* Gd2Co2Si3Ge3 (C2): PBEsol energy relative to the composition-weighted average of GdCoSi3 and GdCoGe3 in their I4mm forms 23.17 meV per atom, Poisson's ratio (Voigt–Reuss–Hill average) 0.267, longitudinal wave velocity of the polycrystalline aggregate 5.274 km/s, transverse acoustic velocity vT in polycrystalline form 2.972 km/s, ΘD (elastic) 388.1 K